Computed values

Within optB88-vdW//r2SCAN+rVV10, the reaction O-H* + MoO2Cl2 → O-MoO2Cl* + HCl at a full inhibitor layer of ethanethiol (bound by EtSH + OH* → C2H5S* + H2O; 4.5 per nm²) on amorphous Al$_2$O$_3$ surface bearing 7.2 OH groups per nm² (cell footprint 1.11 nm²) (remark: not checked against measurements; an unconfirmed saddle; one patch of a glass that a learned potential made; the slab has a lower form) is found to have an E$_{TS}$ − E(separated reactants) of 0.47 eV and an E$_{TS}$ − E$_{IS}$, with the adsorbed state as initial state (IS) of 1.48 eV. The reaction AlCl3 → AlCl2* + Cl* at a full inhibitor layer of aniline (bound by aniline → C6H6N* + ½ H2; 2.0 per nm²), less one molecule per cell, on bare tungsten(110) (cell footprint 1.48 nm²) was studied in r2SCAN+rVV10 (remark: not checked against measurements), where its E$_{TS}$ − E(separated reactants) equals -3.06 eV, its E$_{TS}$ − E$_{IS}$, with the adsorbed state as initial state (IS) equals 0.04 eV and its reaction energy with the products still adsorbed, referenced to the separated reactants equals -3.35 eV. The reaction Si-N + HBr → Si-Br + H-N of one molecule with one Si-N bond in hydrogenated amorphous silicon carbonitride (SiCN:H) with 39% H (modelled as Si36N22C28H54) (mean over 3 typical bonds) was studied in r2SCAN+rVV10 (remark: barely checked against measurements; the glass is a bond-switching model; probably about 0.2 eV too low, to judge by coupled cluster on molecules; many such bonds gave no path), where its saddle-point energy (isolated molecule + pristine glass taken as zero) equals 0.50 eV. Within r2SCAN+rVV10, the reaction Si-O + HF → Si-F + H-O of one molecule with one Si-O bond in Al$_2$SiO$_5$ glass (for one 1.58 Å Si–O bond chosen for a low-energy transition state, attacked Si bonded to 4 O, leaving O bonded to 1 Si and 1 Al with a bond angle of 142°) (remark: barely checked against measurements; a learned potential made the glass; other bonds change too; probably about 0.2 eV too low, to judge by coupled cluster on molecules; the search is unsure in glasses with a metal; the highest of 4 saddles; the H passes by way of another atom; the attacked bond doesn't fully break) is found to have a saddle-point energy (isolated molecule + pristine glass taken as zero) of -0.17 eV and an activation barrier ΔE‡ referenced to the molecule's most stable precursor state at the bond of 0.60 eV. Within optB88-vdW//r2SCAN+rVV10, the reaction Hf(NEtMe)4 → HfC12H32N4(H)* (in which the surface's O-H bond parts, with what it took from the surface in brackets; Hf(NEtMe)4 = tetrakis(ethylmethylamido)hafnium) at a full inhibitor layer of bis(dimethylamino)dimethylsilane (bound by SiMe2(NMe2)2 + H* → SiC4H12N* + C2H7N; 1.7 per nm²), less one molecule per cell, on amorphous HfO$_2$ surface bearing 6.7 OH groups per nm² (cell footprint 1.19 nm²) (remark: not checked against measurements; one patch of a glass that a learned potential made) is found to have an E$_{TS}$ − E(separated reactants) of -1.77 eV and a ΔE$_{TS}$, inhibited minus uninhibited surface, each at its best site of -0.04 eV. The reaction Si-O + NH3 → Si-NH2 + H-O of one molecule with one Si-O bond in a-SiOC (9 at.% C, H-free, Si$_{42}$C$_{10}$O$_{64}$ supercell) (one representative site, d(Si–O) = 1.61 Å, ∠Si–O–Si = 129°, attacked Si bound to 4 O, leaving O to 2 Si) was studied in r2SCAN on r2SCAN+rVV10 geometries (remark: barely checked against measurements; the glass is a bond-switching model; probably about 0.2 eV too low, to judge by coupled cluster on molecules; the attacked bond doesn't fully break), where its saddle-point energy (isolated molecule + pristine glass taken as zero) equals 1.91 eV and its activation barrier ΔE‡ referenced to the molecule's most stable precursor state at the bond equals 2.17 eV. Within ωB97M-V//r2SCAN+rVV10, the reaction O-H* + Ru(EtCp)2 → O-Ru(EtCp)* + EtCpH (Ru(EtCp)2 = bis(ethylcyclopentadienyl)ruthenium) at a full inhibitor layer of butylphosphonic acid (bound by BuPO3H2 + OH* → PC4H10O3* + H2O; 0.7 per nm²) on SiOCH model surface of methylated a-SiO$_2$ (2.8 Si-CH$_3$/nm², 1.4 OH/nm²) (cell footprint 1.45 nm²) (remark: not checked against measurements; one patch of a glass that a learned potential made; the slab may have a lower form) is found to have an E$_{TS}$ − E(separated reactants) of 2.01 eV, an E$_{TS}$ − E$_{IS}$, with the adsorbed state as initial state (IS) of 2.98 eV, a ΔE$_{TS}$, inhibited minus uninhibited surface, each at its best site of 0.57 eV, a reaction energy with the products still adsorbed, referenced to the separated reactants of 1.11 eV and a reaction energy from the separated reactants to the separated products of 2.44 eV. Within r2SCAN+rVV10, the reaction Ru(EtCp)2 → Ru(EtCp)* + EtCp* (Ru(EtCp)2 = bis(ethylcyclopentadienyl)ruthenium) at a full inhibitor layer of bis(dimethylamino)dimethylsilane (bound by SiMe2(NMe2)2 → SiC6H17N2* + ½ H2; 2.0 per nm²) on bare Mo(110) (1.54 nm² cell) (remark: not checked against measurements; from a constrained structure, not a true saddle; the inhibitors move aside, over an unknown barrier) is found to have an E$_{TS}$ − E(separated reactants) of 0.61 eV, an E$_{TS}$ − E$_{IS}$, with the adsorbed state as initial state (IS) of 1.40 eV and a ΔE$_{TS}$, inhibited minus uninhibited surface, each at its best site of 3.09 eV. Within PBE0-D3(BJ) on r2SCAN+rVV10 geometries, the reaction Si-N + NH3 → Si-NH2 + H-N of one molecule with one Si-N bond in amorphous SiBCN with 8% H (modelled as Si28B24N54C8H10) (at one 1.74 Å bond picked as typical, with the attacked Si bonded to 4 N, and the leaving N to 1 B and 2 Si at angles of 116° and 121° to the bond) (remark: barely checked against measurements; the glass is a bond-switching model; other bonds change too; this glass's gap and easiest reactions may be those of defects; probably about 0.2 eV too low, to judge by coupled cluster on molecules; the attacked bond doesn't fully break) is found to have a saddle-point energy (isolated molecule + pristine glass taken as zero) of 2.12 eV and an activation barrier ΔE‡ referenced to the molecule's most stable precursor state at the bond of 1.95 eV. Within optB88-vdW//r2SCAN+rVV10, the reaction Mo(NMe2)4 → C8H23MoN4* + H* (by C-H scission, on the surface's metal atoms; Mo(NMe2)4 = tetrakis(dimethylamido)molybdenum) at a full inhibitor layer of aniline (bound by aniline → C6H6N* + ½ H2; 4.5 per nm²), less one molecule per cell, on bare TiN(100) (1.78 nm² cell) (remark: not checked against measurements; from a constrained structure, not a true saddle) is found to have an E$_{TS}$ − E(separated reactants) of 0.77 eV, an E$_{TS}$ − E$_{IS}$, with the adsorbed state as initial state (IS) of 1.84 eV and a ΔE$_{TS}$, inhibited minus uninhibited surface, each at its best site of 3.44 eV. Within optB88-vdW//r2SCAN+rVV10, the reaction HfCl4 → HfCl3* + Cl* at a full inhibitor layer of (dimethylamino)trimethylsilane (bound by SiMe3(NMe2) → SiC5H14N* + ½ H2; 2.0 per nm²) on bare copper(100) (cell footprint 1.01 nm²) (remark: not checked against measurements; the inhibitors move aside, over an unknown barrier; the top may be a constrained point on the way into the layer) is found to have an E$_{TS}$ − E(separated reactants) of 0.16 eV and a ΔE$_{TS}$, inhibited minus uninhibited surface, each at its best site of 1.01 eV. Within HSE06-D3(BJ)//r2SCAN+rVV10, the reaction O-H* + HfCl4 → O-HfCl3* + HCl at a full inhibitor layer of (dimethylamino)trimethylsilane (bound by SiMe3(NMe2) + H* → SiC3H9* + C2H7N; 2.0 per nm²) on β-Si$_3$N$_4$(0001) with mixed OH/NH termination (6.0 and 6.0 groups per nm², respectively) (cell footprint 1.50 nm²) (remark: not checked against measurements; from a constrained structure, not a true saddle; the slab has a lower form) is found to have an E$_{TS}$ − E(separated reactants) of 0.77 eV, an E$_{TS}$ − E$_{IS}$, with the adsorbed state as initial state (IS) of 1.22 eV and a ΔE$_{TS}$, inhibited minus uninhibited surface, each at its best site of 0.75 eV. The reaction Si-H + H2O → Si-OH + H2 of one molecule with one Si-H bond in hydrogenated amorphous silicon nitride (SiN:H) with 20% H (modelled as Si44N62H26) (at one 1.48 Å bond picked as typical, with the attacked Si bonded to H at 1.48, N at 1.74, N at 1.75 and N at 1.78 Å, and the leaving H to 1 Si) was studied in r2SCAN+rVV10 (remark: barely checked against measurements; the glass is a bond-switching model; probably about 0.2 eV too low, to judge by coupled cluster on molecules), where its saddle-point energy (isolated molecule + pristine glass taken as zero) equals 1.45 eV and its activation barrier ΔE‡ referenced to the molecule's most stable precursor state at the bond equals 2.16 eV. The reaction Si-O + H2O → Si-OH + H-O of one molecule with one Si-O bond in Hf$_2$Si$_2$O$_5$N$_2$ glass (averaged over 3 representative bonds) was studied in r2SCAN+rVV10 (remark: barely checked against measurements; a learned potential made the glass; probably about 0.2 eV too low, to judge by coupled cluster on molecules; the search is unsure in glasses with a metal; at some sites the attacked bond doesn't fully break; a higher saddle may lie on the way; at some sites a higher saddle may lie on the way), where its saddle-point energy (isolated molecule + pristine glass taken as zero) equals 1.68 eV. Within rev-vdW-DF2//r2SCAN+rVV10, the reaction HfCp(NMe2)3 → C11H22HfN3* + H* (by C-H scission; HfCp(NMe2)3 = (cyclopentadienyl)tris(dimethylamido)hafnium) at a full inhibitor layer of methanesulfonic acid (bound by MeSO3H → CH3SO3* + ½ H2; 5.7 per nm²), less one molecule per cell, on bare ruthenium(0001) (cell footprint 1.57 nm²) (remark: not checked against measurements; the inhibitors move aside, over an unknown barrier) is found to have an E$_{TS}$ − E(separated reactants) of 0.70 eV, an E$_{TS}$ − E$_{IS}$, with the adsorbed state as initial state (IS) of 1.27 eV and a ΔE$_{TS}$, inhibited minus uninhibited surface, each at its best site of 3.03 eV. Within ωB97M-V//r2SCAN+rVV10 with a CCSD(T) cluster correction, the reaction O-H* + Si2H6 → O-SiH3* + SiH4 on amorphous Si2N2O with 1.7 NH2, 3.4 OH and 3.4 NH per nm² (1.18 nm² cell) (remark: r2SCAN+rVV10 missed its lab check on barriers; its edge-sharing tetrahedra may be unusually reactive; one patch of a glass that a learned potential made; the slab has a lower form) is found to have an E$_{TS}$ − E(separated reactants) of 1.34 eV. Within r2SCAN+rVV10, the reaction Ru(tmm)(CO)3 → Ru(tmm)(CO)2* + CO (Ru(tmm)(CO)3 = tricarbonyl(trimethylenemethane)ruthenium) at a full inhibitor layer of 3-hexyne (bound by hexyne + H* → C6H11*; 2.7 per nm²), less one molecule per cell, on a-MoO$_3$ surface (4.1 OH nm⁻²) representing the native oxide of molybdenum (cell footprint 1.46 nm²) (remark: not checked against measurements; an unconfirmed saddle; one patch of a glass that a learned potential made) is found to have an E$_{TS}$ − E(separated reactants) of 1.19 eV, an E$_{TS}$ − E$_{IS}$, with the adsorbed state as initial state (IS) of 1.99 eV and a ΔE$_{TS}$, inhibited minus uninhibited surface, each at its best site of 0.04 eV. The reaction Mo(C6H6)2 → Mo(C6H6)* + C6H6* on bare Co(0001) (0.84 nm² cell) was studied in RPBE//r2SCAN+rVV10 (remark: r2SCAN+rVV10 missed its lab check on barriers; a higher saddle may lie on the way; a structure isn't fully relaxed; crowded by its periodic images; the saddle covers only part of the step), where its E$_{TS}$ − E(separated reactants) equals 1.34 eV. The reaction Mg-O + H2O → Mg-OH + H-O of one molecule with one Mg-O bond in MgAl$_2$O$_4$ glass (at a representative 2.05 Å Mg–O bond, with the attacked Mg coordinated by 5 O, and the leaving O by 3 Al and 1 Mg at 96°, 111° and 114° to that bond) was studied in r2SCAN+rVV10 (remark: barely checked against measurements; a learned potential made the glass; other bonds change too; probably about 0.2 eV too low, to judge by coupled cluster on molecules; the search is unsure in glasses with a metal; the attacked bond doesn't fully break), where its saddle-point energy (isolated molecule + pristine glass taken as zero) equals 0.75 eV. Within rev-vdW-DF2 on r2SCAN+rVV10 geometries, the reaction Nb-O + H2O → Nb-OH + H-O of one molecule with one Nb-O bond in amorphous Nb2O5 (at one 2 Å bond picked as typical, with the attacked Nb bonded to 6 O, and the leaving O to 2 Nb at an angle of 163° to the bond) (remark: barely checked against measurements; a learned potential made the glass; other bonds change too; probably about 0.2 eV too low, to judge by coupled cluster on molecules; the search is unsure in glasses with a metal; the attacked bond doesn't fully break) is found to have a saddle-point energy (isolated molecule + pristine glass taken as zero) of 0.57 eV.